Simulation summary

Q: What does DFT-PBEsol give for the band of the wag of GeH2 bonded to two Ge (mixed with the twist of GeH2 bonded to two Ge; 2 modes per cell) at the reacting site before the step H* + H* → H2(g) (with both atoms from the first of two neighbouring top atoms that aren't dimerised (GeH-H and GeH-H); each site atom also has an outer H) on H-covered Ge(001)-2×1 (2.6 nm² cell)?
A: The intensity-weighted ⟨ν̃_harm⟩ is 560 cm^-1.